Calculated properties

rVV10 run on Pb4SO3 (Pm) (remark: doubtful: the cell and its end members may not have kept one structure) finished: energy of mixing from PbO and PbS in the Pbcm structure = 152.6 meV/atom